{"formula": "YScSiO5", "sg": "C2/c", "case": "temperature: 300, mass of: Y, mass: 45.0", "xc": "Boltzmann equation in r²SCAN, with Y's mass set to 45", "mean lattice thermal conductivity at 300 K by the Boltzmann equation in r2SCAN, with one element's mass changed [W/(m K)]": 4.74, "lattice thermal conductivity in its best direction at 300 K by the Boltzmann equation in r2SCAN, with one element's mass changed [W/(m K)]": 4.91, "lattice thermal conductivity in its worst direction at 300 K by the Boltzmann equation in r2SCAN, with one element's mass changed [W/(m K)]": 4.61, "ratio of the best direction's lattice thermal conductivity to the worst's at 300 K by the Boltzmann equation in r2SCAN, with one element's mass changed": 1.06, "mean lattice thermal conductivity with one isotope of each element at 300 K by the Boltzmann equation in r2SCAN, with one element's mass changed [W/(m K)]": 4.74, "mean width of the phonons, as a share of their frequency, at 300 K by the Boltzmann equation in r2SCAN, with one element's mass changed [%]": 1.76}
{"formula": "Cd2Sn2AsP3", "sg": "C2", "case": "temperature: 300, mass of: Sn, mass: 72.6", "xc": "Boltzmann equation in r²SCAN, with Sn's mass set to 72.6", "mean lattice thermal conductivity at 300 K by the Boltzmann equation in r2SCAN, with one element's mass changed [W/(m K)]": 9.74, "lattice thermal conductivity in its best direction at 300 K by the Boltzmann equation in r2SCAN, with one element's mass changed [W/(m K)]": 10.45, "lattice thermal conductivity in its worst direction at 300 K by the Boltzmann equation in r2SCAN, with one element's mass changed [W/(m K)]": 9.11, "ratio of the best direction's lattice thermal conductivity to the worst's at 300 K by the Boltzmann equation in r2SCAN, with one element's mass changed": 1.15, "mean lattice thermal conductivity with one isotope of each element at 300 K by the Boltzmann equation in r2SCAN, with one element's mass changed [W/(m K)]": 9.94, "mean width of the phonons, as a share of their frequency, at 300 K by the Boltzmann equation in r2SCAN, with one element's mass changed [%]": 0.84}
{"formula": "monoclinic perovskite bismuth scandate", "case": "temperature: 300, mass of: Bi, mass: 138.9", "xc": "Boltzmann equation in r²SCAN, with Bi's mass set to 138.9", "mean lattice thermal conductivity at 300 K by the Boltzmann equation in r2SCAN, with one element's mass changed [W/(m K)]": 2.56, "lattice thermal conductivity in its best direction at 300 K by the Boltzmann equation in r2SCAN, with one element's mass changed [W/(m K)]": 2.92, "lattice thermal conductivity in its worst direction at 300 K by the Boltzmann equation in r2SCAN, with one element's mass changed [W/(m K)]": 2.35, "ratio of the best direction's lattice thermal conductivity to the worst's at 300 K by the Boltzmann equation in r2SCAN, with one element's mass changed": 1.24, "mean lattice thermal conductivity with one isotope of each element at 300 K by the Boltzmann equation in r2SCAN, with one element's mass changed [W/(m K)]": 2.56, "mean width of the phonons, as a share of their frequency, at 300 K by the Boltzmann equation in r2SCAN, with one element's mass changed [%]": 2.97}
{"formula": "Be4Te3Se", "sg": "P-43m", "case": "temperature: 300, mass of: Be, mass: 24.3", "xc": "Boltzmann equation in r²SCAN+rVV10, with Be's mass set to 24.3", "mean lattice thermal conductivity at 300 K by the Boltzmann equation in r2SCAN, with one element's mass changed [W/(m K)]": 42.82, "lattice thermal conductivity in its best direction at 300 K by the Boltzmann equation in r2SCAN, with one element's mass changed [W/(m K)]": 42.82, "lattice thermal conductivity in its worst direction at 300 K by the Boltzmann equation in r2SCAN, with one element's mass changed [W/(m K)]": 42.82, "ratio of the best direction's lattice thermal conductivity to the worst's at 300 K by the Boltzmann equation in r2SCAN, with one element's mass changed": 1.00, "mean lattice thermal conductivity with one isotope of each element at 300 K by the Boltzmann equation in r2SCAN, with one element's mass changed [W/(m K)]": 53.13, "mean width of the phonons, as a share of their frequency, at 300 K by the Boltzmann equation in r2SCAN, with one element's mass changed [%]": 0.30}
{"formula": "Zn2VN3", "sg": "Cmc2_1", "case": "temperature: 300, mass of: Zn, mass: 24.3", "xc": "Boltzmann equation in r²SCAN, with Zn's mass set to 24.3", "mean lattice thermal conductivity at 300 K by the Boltzmann equation in r2SCAN, with one element's mass changed [W/(m K)]": 47.09, "lattice thermal conductivity in its best direction at 300 K by the Boltzmann equation in r2SCAN, with one element's mass changed [W/(m K)]": 47.92, "lattice thermal conductivity in its worst direction at 300 K by the Boltzmann equation in r2SCAN, with one element's mass changed [W/(m K)]": 45.67, "ratio of the best direction's lattice thermal conductivity to the worst's at 300 K by the Boltzmann equation in r2SCAN, with one element's mass changed": 1.05, "mean lattice thermal conductivity with one isotope of each element at 300 K by the Boltzmann equation in r2SCAN, with one element's mass changed [W/(m K)]": 47.86, "mean width of the phonons, as a share of their frequency, at 300 K by the Boltzmann equation in r2SCAN, with one element's mass changed [%]": 0.91}
{"formula": "Lu2WO6", "sg": "P4_2/mnm", "case": "temperature: 300, mass of: W, mass: 127.6", "xc": "Boltzmann equation in r²SCAN, with W's mass set to 127.6", "mean lattice thermal conductivity at 300 K by the Boltzmann equation in r2SCAN, with one element's mass changed [W/(m K)]": 10.50, "lattice thermal conductivity in its best direction at 300 K by the Boltzmann equation in r2SCAN, with one element's mass changed [W/(m K)]": 11.08, "lattice thermal conductivity in its worst direction at 300 K by the Boltzmann equation in r2SCAN, with one element's mass changed [W/(m K)]": 10.20, "ratio of the best direction's lattice thermal conductivity to the worst's at 300 K by the Boltzmann equation in r2SCAN, with one element's mass changed": 1.09, "mean lattice thermal conductivity with one isotope of each element at 300 K by the Boltzmann equation in r2SCAN, with one element's mass changed [W/(m K)]": 10.55, "mean width of the phonons, as a share of their frequency, at 300 K by the Boltzmann equation in r2SCAN, with one element's mass changed [%]": 1.99}
{"formula": "Be2TeS", "sg": "I-42d", "case": "temperature: 300, grain: 20, mass of: S, mass: 127.6", "xc": "Boltzmann equation in r²SCAN, with S's mass set to 127.6", "mean lattice thermal conductivity at 300 K by the Boltzmann equation in r2SCAN, with one element's mass changed [W/(m K)]": 51.93, "lattice thermal conductivity in its best direction at 300 K by the Boltzmann equation in r2SCAN, with one element's mass changed [W/(m K)]": 52.49, "lattice thermal conductivity in its worst direction at 300 K by the Boltzmann equation in r2SCAN, with one element's mass changed [W/(m K)]": 50.83, "ratio of the best direction's lattice thermal conductivity to the worst's at 300 K by the Boltzmann equation in r2SCAN, with one element's mass changed": 1.03, "mean lattice thermal conductivity with one isotope of each element at 300 K by the Boltzmann equation in r2SCAN, with one element's mass changed [W/(m K)]": 63.95, "mean width of the phonons, as a share of their frequency, at 300 K by the Boltzmann equation in r2SCAN, with one element's mass changed [%]": 0.50}
{"formula": "Mg4ZnSe5", "sg": "R3m", "case": "temperature: 300, mass of: Zn, mass: 24.3", "xc": "Boltzmann equation in r²SCAN, with Zn's mass set to 24.3", "mean lattice thermal conductivity at 300 K by the Boltzmann equation in r2SCAN, with one element's mass changed [W/(m K)]": 17.94, "lattice thermal conductivity in its best direction at 300 K by the Boltzmann equation in r2SCAN, with one element's mass changed [W/(m K)]": 18.97, "lattice thermal conductivity in its worst direction at 300 K by the Boltzmann equation in r2SCAN, with one element's mass changed [W/(m K)]": 15.87, "ratio of the best direction's lattice thermal conductivity to the worst's at 300 K by the Boltzmann equation in r2SCAN, with one element's mass changed": 1.20, "mean lattice thermal conductivity with one isotope of each element at 300 K by the Boltzmann equation in r2SCAN, with one element's mass changed [W/(m K)]": 19.32, "mean width of the phonons, as a share of their frequency, at 300 K by the Boltzmann equation in r2SCAN, with one element's mass changed [%]": 0.81}
{"formula": "Sr2Bi2Se5", "sg": "P-3m1", "case": "temperature: 300, mass of: Sr, mass: 207.2", "xc": "Boltzmann equation in r²SCAN+rVV10, with Sr's mass set to 207.2", "mean lattice thermal conductivity at 300 K by the Boltzmann equation in r2SCAN, with one element's mass changed [W/(m K)]": 1.94, "lattice thermal conductivity in its best direction at 300 K by the Boltzmann equation in r2SCAN, with one element's mass changed [W/(m K)]": 2.57, "lattice thermal conductivity in its worst direction at 300 K by the Boltzmann equation in r2SCAN, with one element's mass changed [W/(m K)]": 0.69, "ratio of the best direction's lattice thermal conductivity to the worst's at 300 K by the Boltzmann equation in r2SCAN, with one element's mass changed": 3.70, "mean lattice thermal conductivity with one isotope of each element at 300 K by the Boltzmann equation in r2SCAN, with one element's mass changed [W/(m K)]": 1.96, "mean width of the phonons, as a share of their frequency, at 300 K by the Boltzmann equation in r2SCAN, with one element's mass changed [%]": 2.47}
{"formula": "hexalithium uranate (Li6UO6)", "sg": "R-3m", "case": "temperature: 300, mass of: U, mass: 48.0", "xc": "Boltzmann equation in r²SCAN, with U's mass set to 48", "mean lattice thermal conductivity at 300 K by the Boltzmann equation in r2SCAN, with one element's mass changed [W/(m K)]": 12.99, "lattice thermal conductivity in its best direction at 300 K by the Boltzmann equation in r2SCAN, with one element's mass changed [W/(m K)]": 13.31, "lattice thermal conductivity in its worst direction at 300 K by the Boltzmann equation in r2SCAN, with one element's mass changed [W/(m K)]": 12.83, "ratio of the best direction's lattice thermal conductivity to the worst's at 300 K by the Boltzmann equation in r2SCAN, with one element's mass changed": 1.04, "mean lattice thermal conductivity with one isotope of each element at 300 K by the Boltzmann equation in r2SCAN, with one element's mass changed [W/(m K)]": 13.10, "mean width of the phonons, as a share of their frequency, at 300 K by the Boltzmann equation in r2SCAN, with one element's mass changed [%]": 2.25}
{"formula": "SrMg2Sb2", "sg": "P-3m1", "case": "temperature: 300, mass of: Mg, mass: 65.4", "xc": "Boltzmann equation in r²SCAN, with Mg's mass set to 65.4", "mean lattice thermal conductivity at 300 K by the Boltzmann equation in r2SCAN, with one element's mass changed [W/(m K)]": 4.27, "lattice thermal conductivity in its best direction at 300 K by the Boltzmann equation in r2SCAN, with one element's mass changed [W/(m K)]": 4.51, "lattice thermal conductivity in its worst direction at 300 K by the Boltzmann equation in r2SCAN, with one element's mass changed [W/(m K)]": 3.78, "ratio of the best direction's lattice thermal conductivity to the worst's at 300 K by the Boltzmann equation in r2SCAN, with one element's mass changed": 1.19, "mean lattice thermal conductivity with one isotope of each element at 300 K by the Boltzmann equation in r2SCAN, with one element's mass changed [W/(m K)]": 4.34, "mean width of the phonons, as a share of their frequency, at 300 K by the Boltzmann equation in r2SCAN, with one element's mass changed [%]": 0.95}
{"formula": "pyrochlore lanthanum hafnate", "case": "temperature: 300, mass of: La, mass: 88.9", "xc": "Boltzmann equation in r²SCAN, with La's mass set to 88.9", "mean lattice thermal conductivity at 300 K by the Boltzmann equation in r2SCAN, with one element's mass changed [W/(m K)]": 3.55, "lattice thermal conductivity in its best direction at 300 K by the Boltzmann equation in r2SCAN, with one element's mass changed [W/(m K)]": 3.55, "lattice thermal conductivity in its worst direction at 300 K by the Boltzmann equation in r2SCAN, with one element's mass changed [W/(m K)]": 3.55, "ratio of the best direction's lattice thermal conductivity to the worst's at 300 K by the Boltzmann equation in r2SCAN, with one element's mass changed": 1.00, "mean lattice thermal conductivity with one isotope of each element at 300 K by the Boltzmann equation in r2SCAN, with one element's mass changed [W/(m K)]": 3.55, "mean width of the phonons, as a share of their frequency, at 300 K by the Boltzmann equation in r2SCAN, with one element's mass changed [%]": 3.98}
{"formula": "chalcopyrite-type zinc tin phosphide", "case": "temperature: 300, mass of: Zn, mass: 183.7", "xc": "Boltzmann equation in r²SCAN, with Zn's mass set to 183.7", "mean lattice thermal conductivity at 300 K by the Boltzmann equation in r2SCAN, with one element's mass changed [W/(m K)]": 17.23, "lattice thermal conductivity in its best direction at 300 K by the Boltzmann equation in r2SCAN, with one element's mass changed [W/(m K)]": 18.48, "lattice thermal conductivity in its worst direction at 300 K by the Boltzmann equation in r2SCAN, with one element's mass changed [W/(m K)]": 16.60, "ratio of the best direction's lattice thermal conductivity to the worst's at 300 K by the Boltzmann equation in r2SCAN, with one element's mass changed": 1.11, "mean lattice thermal conductivity with one isotope of each element at 300 K by the Boltzmann equation in r2SCAN, with one element's mass changed [W/(m K)]": 18.92, "mean width of the phonons, as a share of their frequency, at 300 K by the Boltzmann equation in r2SCAN, with one element's mass changed [%]": 0.36}
{"formula": "TaBO4", "sg": "I41/amd", "case": "temperature: 300, mass of: B, mass: 92.9", "xc": "Boltzmann equation in r²SCAN, with B's mass set to 92.9", "mean lattice thermal conductivity at 300 K by the Boltzmann equation in r2SCAN, with one element's mass changed [W/(m K)]": 37.72, "lattice thermal conductivity in its best direction at 300 K by the Boltzmann equation in r2SCAN, with one element's mass changed [W/(m K)]": 40.24, "lattice thermal conductivity in its worst direction at 300 K by the Boltzmann equation in r2SCAN, with one element's mass changed [W/(m K)]": 36.46, "ratio of the best direction's lattice thermal conductivity to the worst's at 300 K by the Boltzmann equation in r2SCAN, with one element's mass changed": 1.10, "mean lattice thermal conductivity with one isotope of each element at 300 K by the Boltzmann equation in r2SCAN, with one element's mass changed [W/(m K)]": 39.51, "mean width of the phonons, as a share of their frequency, at 300 K by the Boltzmann equation in r2SCAN, with one element's mass changed [%]": 0.75}
{"formula": "wurtzite-derived Zn3WN4", "case": "temperature: 300, mass of: W, mass: 96.0", "xc": "Boltzmann equation in r²SCAN, with W's mass set to 96", "mean lattice thermal conductivity at 300 K by the Boltzmann equation in r2SCAN, with one element's mass changed [W/(m K)]": 31.46, "lattice thermal conductivity in its best direction at 300 K by the Boltzmann equation in r2SCAN, with one element's mass changed [W/(m K)]": 35.25, "lattice thermal conductivity in its worst direction at 300 K by the Boltzmann equation in r2SCAN, with one element's mass changed [W/(m K)]": 28.64, "ratio of the best direction's lattice thermal conductivity to the worst's at 300 K by the Boltzmann equation in r2SCAN, with one element's mass changed": 1.23, "mean lattice thermal conductivity with one isotope of each element at 300 K by the Boltzmann equation in r2SCAN, with one element's mass changed [W/(m K)]": 33.15, "mean width of the phonons, as a share of their frequency, at 300 K by the Boltzmann equation in r2SCAN, with one element's mass changed [%]": 1.19}
{"formula": "Sr2Hf7O16", "sg": "R-3", "case": "temperature: 300, mass of: Sr, mass: 137.3", "xc": "Boltzmann equation in r²SCAN, with Sr's mass set to 137.3", "mean lattice thermal conductivity at 300 K by the Boltzmann equation in r2SCAN, with one element's mass changed [W/(m K)]": 5.89, "lattice thermal conductivity in its best direction at 300 K by the Boltzmann equation in r2SCAN, with one element's mass changed [W/(m K)]": 6.73, "lattice thermal conductivity in its worst direction at 300 K by the Boltzmann equation in r2SCAN, with one element's mass changed [W/(m K)]": 5.47, "ratio of the best direction's lattice thermal conductivity to the worst's at 300 K by the Boltzmann equation in r2SCAN, with one element's mass changed": 1.23, "mean lattice thermal conductivity with one isotope of each element at 300 K by the Boltzmann equation in r2SCAN, with one element's mass changed [W/(m K)]": 5.90, "mean width of the phonons, as a share of their frequency, at 300 K by the Boltzmann equation in r2SCAN, with one element's mass changed [%]": 2.38}
{"formula": "cubic spinel cadmium indate", "case": "temperature: 300, mass of: Cd, mass: 65.4", "xc": "Boltzmann equation in r²SCAN, with Cd's mass set to 65.4", "mean lattice thermal conductivity at 300 K by the Boltzmann equation in r2SCAN, with one element's mass changed [W/(m K)]": 18.39, "lattice thermal conductivity in its best direction at 300 K by the Boltzmann equation in r2SCAN, with one element's mass changed [W/(m K)]": 18.39, "lattice thermal conductivity in its worst direction at 300 K by the Boltzmann equation in r2SCAN, with one element's mass changed [W/(m K)]": 18.39, "ratio of the best direction's lattice thermal conductivity to the worst's at 300 K by the Boltzmann equation in r2SCAN, with one element's mass changed": 1.00, "mean lattice thermal conductivity with one isotope of each element at 300 K by the Boltzmann equation in r2SCAN, with one element's mass changed [W/(m K)]": 18.48, "mean width of the phonons, as a share of their frequency, at 300 K by the Boltzmann equation in r2SCAN, with one element's mass changed [%]": 1.33}
{"formula": "Ra4OF6", "sg": "P4_2/nmc", "case": "temperature: 300, mass of: Ra, mass: 40.1", "xc": "Boltzmann equation in r²SCAN, with Ra's mass set to 40.1", "mean lattice thermal conductivity at 300 K by the Boltzmann equation in r2SCAN, with one element's mass changed [W/(m K)]": 4.65, "lattice thermal conductivity in its best direction at 300 K by the Boltzmann equation in r2SCAN, with one element's mass changed [W/(m K)]": 4.84, "lattice thermal conductivity in its worst direction at 300 K by the Boltzmann equation in r2SCAN, with one element's mass changed [W/(m K)]": 4.26, "ratio of the best direction's lattice thermal conductivity to the worst's at 300 K by the Boltzmann equation in r2SCAN, with one element's mass changed": 1.14, "mean lattice thermal conductivity with one isotope of each element at 300 K by the Boltzmann equation in r2SCAN, with one element's mass changed [W/(m K)]": 4.65, "mean width of the phonons, as a share of their frequency, at 300 K by the Boltzmann equation in r2SCAN, with one element's mass changed [%]": 2.58}
{"formula": "ordered Mg0.4Hg0.2Zn0.4Se", "sg": "C2", "case": "temperature: 300, grain: 20, mass of: Hg, mass: 65.4", "xc": "Boltzmann equation in r²SCAN, with Hg's mass set to 65.4", "mean lattice thermal conductivity at 300 K by the Boltzmann equation in r2SCAN, with one element's mass changed [W/(m K)]": 4.34, "lattice thermal conductivity in its best direction at 300 K by the Boltzmann equation in r2SCAN, with one element's mass changed [W/(m K)]": 4.70, "lattice thermal conductivity in its worst direction at 300 K by the Boltzmann equation in r2SCAN, with one element's mass changed [W/(m K)]": 4.04, "ratio of the best direction's lattice thermal conductivity to the worst's at 300 K by the Boltzmann equation in r2SCAN, with one element's mass changed": 1.16, "mean lattice thermal conductivity with one isotope of each element at 300 K by the Boltzmann equation in r2SCAN, with one element's mass changed [W/(m K)]": 4.41, "mean width of the phonons, as a share of their frequency, at 300 K by the Boltzmann equation in r2SCAN, with one element's mass changed [%]": 1.43}
{"formula": "strontium lutetium oxide (SrLu2O4)", "sg": "Cmcm", "case": "temperature: 300, grain: 20, mass of: Lu, mass: 45.0", "xc": "Boltzmann equation in r²SCAN, with Lu's mass set to 45", "mean lattice thermal conductivity at 300 K by the Boltzmann equation in r2SCAN, with one element's mass changed [W/(m K)]": 9.84, "lattice thermal conductivity in its best direction at 300 K by the Boltzmann equation in r2SCAN, with one element's mass changed [W/(m K)]": 14.05, "lattice thermal conductivity in its worst direction at 300 K by the Boltzmann equation in r2SCAN, with one element's mass changed [W/(m K)]": 7.60, "ratio of the best direction's lattice thermal conductivity to the worst's at 300 K by the Boltzmann equation in r2SCAN, with one element's mass changed": 1.85, "mean lattice thermal conductivity with one isotope of each element at 300 K by the Boltzmann equation in r2SCAN, with one element's mass changed [W/(m K)]": 9.87, "mean width of the phonons, as a share of their frequency, at 300 K by the Boltzmann equation in r2SCAN, with one element's mass changed [%]": 1.52}
{"formula": "barium cadmium tantalate (Ba3CdTa2O9)", "sg": "P-3m1", "case": "temperature: 300, mass of: Cd, mass: 24.3", "xc": "Boltzmann equation in r²SCAN, with Cd's mass set to 24.3", "mean lattice thermal conductivity at 300 K by the Boltzmann equation in r2SCAN, with one element's mass changed [W/(m K)]": 2.25, "lattice thermal conductivity in its best direction at 300 K by the Boltzmann equation in r2SCAN, with one element's mass changed [W/(m K)]": 2.56, "lattice thermal conductivity in its worst direction at 300 K by the Boltzmann equation in r2SCAN, with one element's mass changed [W/(m K)]": 1.62, "ratio of the best direction's lattice thermal conductivity to the worst's at 300 K by the Boltzmann equation in r2SCAN, with one element's mass changed": 1.58, "mean lattice thermal conductivity with one isotope of each element at 300 K by the Boltzmann equation in r2SCAN, with one element's mass changed [W/(m K)]": 2.25, "mean width of the phonons, as a share of their frequency, at 300 K by the Boltzmann equation in r2SCAN, with one element's mass changed [%]": 4.40}
{"formula": "ZnBeSi2N4", "sg": "I-4", "case": "temperature: 300, mass of: Zn, mass: 28.0", "xc": "Boltzmann equation in r²SCAN, with Zn's mass set to 28", "mean lattice thermal conductivity at 300 K by the Boltzmann equation in r2SCAN, with one element's mass changed [W/(m K)]": 77.86, "lattice thermal conductivity in its best direction at 300 K by the Boltzmann equation in r2SCAN, with one element's mass changed [W/(m K)]": 88.80, "lattice thermal conductivity in its worst direction at 300 K by the Boltzmann equation in r2SCAN, with one element's mass changed [W/(m K)]": 72.40, "ratio of the best direction's lattice thermal conductivity to the worst's at 300 K by the Boltzmann equation in r2SCAN, with one element's mass changed": 1.23, "mean lattice thermal conductivity with one isotope of each element at 300 K by the Boltzmann equation in r2SCAN, with one element's mass changed [W/(m K)]": 81.59, "mean width of the phonons, as a share of their frequency, at 300 K by the Boltzmann equation in r2SCAN, with one element's mass changed [%]": 0.34}
{"formula": "LaZnSbO", "sg": "P4/nmm", "case": "temperature: 300, mass of: Zn, mass: 107.9", "xc": "Boltzmann equation in r²SCAN, with Zn's mass set to 107.9", "mean lattice thermal conductivity at 300 K by the Boltzmann equation in r2SCAN, with one element's mass changed [W/(m K)]": 3.27, "lattice thermal conductivity in its best direction at 300 K by the Boltzmann equation in r2SCAN, with one element's mass changed [W/(m K)]": 4.24, "lattice thermal conductivity in its worst direction at 300 K by the Boltzmann equation in r2SCAN, with one element's mass changed [W/(m K)]": 1.34, "ratio of the best direction's lattice thermal conductivity to the worst's at 300 K by the Boltzmann equation in r2SCAN, with one element's mass changed": 3.17, "mean lattice thermal conductivity with one isotope of each element at 300 K by the Boltzmann equation in r2SCAN, with one element's mass changed [W/(m K)]": 3.29, "mean width of the phonons, as a share of their frequency, at 300 K by the Boltzmann equation in r2SCAN, with one element's mass changed [%]": 3.18}
{"formula": "LuAuO2", "sg": "R-3m", "case": "temperature: 300, mass of: Au, mass: 63.5", "xc": "Boltzmann equation in r²SCAN, with Au's mass set to 63.5", "mean lattice thermal conductivity at 300 K by the Boltzmann equation in r2SCAN, with one element's mass changed [W/(m K)]": 11.61, "lattice thermal conductivity in its best direction at 300 K by the Boltzmann equation in r2SCAN, with one element's mass changed [W/(m K)]": 11.61, "lattice thermal conductivity in its worst direction at 300 K by the Boltzmann equation in r2SCAN, with one element's mass changed [W/(m K)]": 11.61, "ratio of the best direction's lattice thermal conductivity to the worst's at 300 K by the Boltzmann equation in r2SCAN, with one element's mass changed": 1.00, "mean lattice thermal conductivity with one isotope of each element at 300 K by the Boltzmann equation in r2SCAN, with one element's mass changed [W/(m K)]": 11.61, "mean width of the phonons, as a share of their frequency, at 300 K by the Boltzmann equation in r2SCAN, with one element's mass changed [%]": 3.29}